r²SCAN+U predicts that a random alloy of Mn₀.₅Ni₀.₅TiO₃ (R3̄) has a formation energy from the elements of -2.65 eV/atom. DFT-r2SCAN predicts that CuMgVO₄ (Cmcm) has a formation energy from the elements of -2.28 eV/atom. DFT-r2SCAN gives a random alloy of FeRhMnAl (I4mm) a formation energy from the elements of -0.43 eV/atom. DFT-r2SCAN predicts that Sc2SbSe (Pmmn) has a formation energy from the elements of -1.46 eV/atom. DFT-r2SCAN gives Ca11Al14O32 (C2) a formation energy from the elements of -3.30 eV/atom. r²SCAN+U predicts that Magnéli phase V₈O₁₅ has a formation energy from the elements of -2.48 eV/atom. Measurements on it find a formation enthalpy of -5526.2 kJ/mol (298 K). r²SCAN+rVV10 predicts that Zr₅Se₈ (Cm) has a formation energy from the elements of -1.52 eV/atom. DFT-r2SCAN gives a random alloy of Ir₀.₂₆₇Ga₀.₇₃₃As (F4̄3m) a formation energy from the elements of -0.24 eV/atom. DFT-r2SCAN gives LaCuSnS3 (Cmcm) a formation energy from the elements of -1.19 eV/atom. DFT-r2SCAN gives a random alloy of Ce₀.₁₂₅Zr₀.₈₇₅O₂ (P2₁/c) a formation energy from the elements of -3.71 eV/atom. DFT-r2SCAN predicts that K₃Mn₂O₈ (R3̄m) has a formation energy from the elements of -1.73 eV/atom. r²SCAN+rVV10 predicts that a random alloy of W₀.₂₃₈Hf₀.₇₆₂Se₂ (P3̄m1) has a formation energy from the elements of -1.23 eV/atom. DFT-r2SCAN gives Sr₂MgRuO₆ (C2/m) a formation energy from the elements of -2.38 eV/atom. r²SCAN+U predicts that a random alloy of YAl₀.₃₇₅V₀.₆₂₅O₃ (Pnma) has a formation energy from the elements of -3.44 eV/atom. DFT-r2SCAN predicts that Cu2GaAl3 (P-4m2) has a formation energy from the elements of -0.19 eV/atom. DFT-r2SCAN predicts that a random alloy of Np₀.₅Sc₀.₅N (Fm3̄m) has a formation energy from the elements of -1.80 eV/atom. r²SCAN+rVV10 predicts that BaAuP (P63/mmc) has a formation energy from the elements of -1.04 eV/atom. r²SCAN+U predicts that a random alloy of Zn₂.₃₃₃Ni₀.₆₆₇V₂O₈ (Cmce) has a formation energy from the elements of -2.04 eV/atom. r²SCAN+rVV10 gives BaSrPt (P3m1) a formation energy from the elements of -0.64 eV/atom. DFT-r2SCAN predicts that ScZr₅N₆ (C2/m) has a formation energy from the elements of -2.00 eV/atom. DFT-r2SCAN gives a random alloy of Cu₁.₅Co₀.₅MnSn (Fm3̄m) a formation energy from the elements of -0.03 eV/atom. r²SCAN+rVV10 gives LiMg₂InSe₄ (Pmn2₁) a formation energy from the elements of -1.24 eV/atom. DFT-r2SCAN gives a random alloy of Sc₂.₅Ti₂.₅Ge₃ (P6₃/mcm) a formation energy from the elements of -0.77 eV/atom. DFT-r2SCAN predicts that a random alloy of Y0.75Zr0.25B2 (P6/mmm) has a formation energy from the elements of -0.72 eV/atom.